First-principles data

| formula | system | functional | remark | result |
|---|---|---|---|---|
| gaseous GaH2(OMe) | name: dihydrido(methoxo)gallium | binary-encounter-Bethe (BEB) theory on Hartree-Fock orbitals with an ωB97M-V threshold | not checked against measurements | peak total electron-impact ionization cross section 8.34 Å²; electron energy at the peak of the ionization cross section 80 eV |
| bare W(110) | ordered monolayer of the sulfonic acid C6H6O3S (R-SO3H → RSO3* + ½ H2, R = phenyl) | optB88-vdW on rev-vdW-DF2 geometries | not checked against measurements; a small difference, which magnifies errors | reaction energy per added molecule (on going from 3.54 to 4.04 per nm², negative if favourable) -4.1 eV; reaction energy per added molecule (on going from 4.04 to 4.72 per nm², negative if favourable) -3.5 eV |
| β-Si3N4 | pair made of a Si vacancy defect and an O interstitial, charge -3, spin 1/2, about Cs symmetry, nucleus: Si with 4 N at 1.72 to 1.74 Å, 4.1 Å from the atom with the most spin, mean of 2 alike | r2SCAN on HSE06 geometries | the isotropic part lacks core polarization | isotropic ²⁹Si hyperfine coupling a -1.64 MHz; axial ²⁹Si hyperfine coupling b (A∥ = a + 2b) -0.41 MHz |
| amorphous indium gallium oxide (In:Ga = 1:1 in atomic ratio) with interstitial hydrogen | 180-atom sample no. 2, Fermi level at the conduction band minimum, against ½H2 | r2SCAN | a learned potential made the glass; the activation energy is too high, to judge by measurements | lowest formation energy plus long-range migration barrier (charge +1) 0.11 eV |